{"formula": "Pt2NiSi4", "sg": "R-3m, #166", "xc": "HISS", "density of states N(E) averaged over approximately EF ± 0.2 eV [states/eV per atom]": 0.252}
{"formula": "TiSe2 (titanium diselenide)", "sg": "R-3m, #166", "case": "sheet, 1L nanosheet", "xc": "rVV10", "density of states N(E) averaged over approximately EF ± 0.2 eV [states/eV per atom]": 0.336}
{"formula": "TaNbMo2", "sg": "Cmm2, #35", "case": "(100) surface plane, thickness t = 9.5 Å", "xc": "r2SCAN+SOC", "density of states N(E) averaged over approximately EF ± 0.2 eV [states/eV per atom]": 0.994}
{"formula": "LaYAgZn", "sg": "F-43m, #216", "case": "(110) surface plane, thickness t = 10.3 Å", "xc": "LDA", "density of states N(E) averaged over approximately EF ± 0.2 eV [states/eV per atom]": 1.064}